- GeS in I4/m: r²SCAN+rVV10 K/G 2.04, longitudinal acoustic velocity 3.24 km/s, sound velocity v_T (shear mode) 1.76 km/s, average sound velocity 1.97 km/s, Debye temperature 201 K, amorphous limit of the lattice thermal conductivity 0.45 W/(m·K)